[HSE06 on r2SCAN geometries] non-crystalline In–Ga–Zn oxide with [In]:[Ga]:[Zn] = 1:1:2, O vacancy with one H 2.2 Å away (charge 0; as H on metal; the missing O was bonded to 2 Ga and 1 Zn; the metals nearest to the vacant site are Ga at 1.9 Å, Zn at 2.5 Å, Ga at 2.7 Å, Zn at 3.1 Å and Zn at 3.2 Å) (remark: not checked against measurements; a learned potential made the glass; this form is never the stable one in HSE06): standard deviation of the whole ESR pattern from In, Ga and H hyperfine splittings = 84.7 mT, standard deviation of the whole ESR pattern from In, Ga and H hyperfine splittings (without the nucleus that adds most) = 5.5 mT, participation ratio of the spin (as a share of a cell of about 160 atoms) = 0.026
[HSE06 on r2SCAN geometries] amorphous oxide of In and Ga in the atomic ratio 1:1, O vacancy holding one H (charge 0; as H on metal; the missing O was bonded to 2 In and 1 Ga; nearest metals Ga at 2.0 Å, In at 2.0 Å, In at 2.1 Å, In at 3.7 Å and Ga at 3.7 Å) (remark: not checked against measurements; a learned potential made the glass; it may ionize in a larger cell; this form is never the stable one in HSE06): standard deviation of the whole ESR pattern from In, Ga and H hyperfine splittings = 122.8 mT, standard deviation of the whole ESR pattern from In, Ga and H hyperfine splittings (without the nucleus that adds most) = 27.9 mT, participation ratio of the spin (as a share of a cell of about 180 atoms) = 0.023
[HSE06 on r2SCAN geometries] amorphous oxide of In and Ga in the atomic ratio 2:1, O vacancy holding one H (charge 0; with one electron trapped on metals) (remark: not checked against measurements; a learned potential made the glass; such forms are almost never the stable ones; most sites may ionize in a larger cell; some sites aren't minima in HSE06; some sites have a separate and much higher structure than the next lower charge's): standard deviation of the whole ESR pattern from In, Ga and H hyperfine splittings (mean over 6 sites) = 394.5 mT, standard deviation of the whole ESR pattern from In, Ga and H hyperfine splittings (lowest of 6 sites) = 95.1 mT, standard deviation of the whole ESR pattern from In, Ga and H hyperfine splittings (highest of 6 sites) = 569.2 mT, scatter (1σ) of the standard deviation of the whole ESR pattern from In, Ga and H hyperfine splittings (over 6 sites) = 172.3 mT
[HSE06 on r2SCAN geometries] amorphous oxide of In and Ga in the atomic ratio 1:2, O vacancy holding one H (charge 0; as H on metal; the missing O was bonded to 1 In and 2 Ga; nearest metals Ga at 1.7 Å, Ga at 1.9 Å, Ga at 3.0 Å, Ga at 3.2 Å and In at 3.3 Å) (remark: not checked against measurements; a learned potential made the glass; it may ionize in a larger cell; this form is never the stable one in HSE06): standard deviation of the whole ESR pattern from In, Ga and H hyperfine splittings = 309.0 mT, standard deviation of the whole ESR pattern from In, Ga and H hyperfine splittings (without the nucleus that adds most) = 48.3 mT, participation ratio of the spin (as a share of a cell of about 180 atoms) = 0.046
[HSE06 on r2SCAN geometries] amorphous oxide of Ga and Zn in the atomic ratio 1:1, O vacancy with one H 3.2 Å away (charge 0; as H on metal; the missing O was bonded to 2 Ga and 1 Zn; the metals nearest to the vacant site are Ga at 1.6 Å, Zn at 1.7 Å, Zn at 2.6 Å, Ga at 3.1 Å and Ga at 3.2 Å) (remark: not checked against measurements; a learned potential made the glass; this form is never the stable one in HSE06): standard deviation of the whole ESR pattern from In, Ga and H hyperfine splittings = 79.9 mT, standard deviation of the whole ESR pattern from In, Ga and H hyperfine splittings (without the nucleus that adds most) = 1.9 mT, participation ratio of the spin (as a share of a cell of about 160 atoms) = 0.033
[LAK on r2SCAN geometries] amorphous oxide of Ga and Zn in the atomic ratio 5:1, O vacancy holding two H (charge +1; as two H on metals; the missing O was bonded to 2 Ga and 1 Zn; nearest metals Ga at 1.8 Å, Ga at 2.2 Å, Zn at 2.3 Å, Ga at 2.9 Å and Ga at 3.2 Å) (remark: not checked against measurements; a learned potential made the glass; the structure isn't a minimum in HSE06; this form is never the stable one in HSE06): standard deviation of the whole ESR pattern from In, Ga and H hyperfine splittings = 19.9 mT, standard deviation of the whole ESR pattern from In, Ga and H hyperfine splittings (without the nucleus that adds most) = 10.2 mT, participation ratio of the spin (as a share of a cell of about 170 atoms) = 0.031
[LAK on r2SCAN geometries] amorphous oxide of In and Ga in the atomic ratio 1:5, O vacancy holding one H (charge 0; as H on metal; the missing O was bonded to 4 Ga; nearest metals Ga at 1.9 Å, Ga at 2.1 Å, Ga at 2.5 Å, Ga at 2.5 Å and Ga at 2.6 Å) (remark: not checked against measurements; a learned potential made the glass; it may ionize in a larger cell; this form is never the stable one in HSE06): standard deviation of the whole ESR pattern from In, Ga and H hyperfine splittings = 104.7 mT, standard deviation of the whole ESR pattern from In, Ga and H hyperfine splittings (without the nucleus that adds most) = 19.2 mT, participation ratio of the spin (as a share of a cell of about 180 atoms) = 0.028
[LAK on r2SCAN geometries] amorphous oxide of In and Zn in the atomic ratio 1:5, O vacancy holding one H (charge 0; as H on metal; the missing O was bonded to 1 In and 3 Zn; nearest metals Zn at 1.9 Å, Zn at 2.2 Å, Zn at 2.2 Å, In at 2.7 Å and Zn at 3.1 Å) (remark: not checked against measurements; a learned potential made the glass; it may ionize in a larger cell; this form is never the stable one in HSE06): standard deviation of the whole ESR pattern from In, Ga and H hyperfine splittings = 244.7 mT, standard deviation of the whole ESR pattern from In, Ga and H hyperfine splittings (without the nucleus that adds most) = 10.5 mT, participation ratio of the spin (as a share of a cell of about 150 atoms) = 0.065
[DFT (r2SCAN)] non-crystalline In–Ga–Zn oxide with [In]:[Ga]:[Zn] = 1:3:6, O vacancy holding one H (charge 0; as H on metal; the missing O was bonded to 1 In, 1 Ga and 2 Zn; nearest metals Ga at 1.9 Å, Zn at 2.0 Å, Zn at 2.3 Å, In at 2.8 Å and Ga at 3.6 Å) (remark: not checked against measurements; a learned potential made the glass; it may ionize in a larger cell; this form is never the stable one in HSE06): standard deviation of the whole ESR pattern from In, Ga and H hyperfine splittings = 601.1 mT, standard deviation of the whole ESR pattern from In, Ga and H hyperfine splittings (without the nucleus that adds most) = 8.7 mT, participation ratio of the spin (as a share of a cell of about 150 atoms) = 0.038
[DFT (r2SCAN)] amorphous oxide of Ga and Zn in the atomic ratio 1:5, O vacancy holding one H (charge 0; as H on metal; the missing O was bonded to 1 Ga and 3 Zn; nearest metals Zn at 1.6 Å, Ga at 1.9 Å, Zn at 2.3 Å, Zn at 2.3 Å and Ga at 3.2 Å) (remark: not checked against measurements; a learned potential made the glass; it may ionize in a larger cell; this form is never the stable one in HSE06): standard deviation of the whole ESR pattern from In, Ga and H hyperfine splittings = 103.3 mT, standard deviation of the whole ESR pattern from In, Ga and H hyperfine splittings (without the nucleus that adds most) = 4.2 mT, participation ratio of the spin (as a share of a cell of about 150 atoms) = 0.040
[DFT (r2SCAN)] a-InGaZnO4 model prepared by cooling at 3 K/ps, O vacancy holding one H (charge 0; with one electron trapped on metals) (remark: not checked against measurements; a learned potential made the glass; such forms are almost never the stable ones; most sites may ionize in a larger cell; some sites aren't minima in HSE06; some sites have a separate and much higher structure than the next lower charge's): standard deviation of the whole ESR pattern from In, Ga and H hyperfine splittings (mean over 13 sites) = 212.5 mT, standard deviation of the whole ESR pattern from In, Ga and H hyperfine splittings (lowest of 13 sites) = 63.0 mT, standard deviation of the whole ESR pattern from In, Ga and H hyperfine splittings (highest of 13 sites) = 744.8 mT, scatter (1σ) of the standard deviation of the whole ESR pattern from In, Ga and H hyperfine splittings (over 13 sites) = 182.6 mT
[LAK on r2SCAN geometries] amorphous In-Zn oxide (In:Zn = 2:1), O vacancy with one H 3.1 Å away (charge 0; as H on metal; the missing O was bonded to 3 In and 1 Zn; the metals nearest to the vacant site are In at 1.8 Å, In at 2.2 Å, In at 2.2 Å, In at 3.4 Å and In at 3.5 Å) (remark: not checked against measurements; a learned potential made the glass; the structure isn't a minimum in HSE06; this form is never the stable one in HSE06): standard deviation of the whole ESR pattern from In, Ga and H hyperfine splittings = 161.4 mT, standard deviation of the whole ESR pattern from In, Ga and H hyperfine splittings (without the nucleus that adds most) = 97.6 mT, participation ratio of the spin (as a share of a cell of about 170 atoms) = 0.070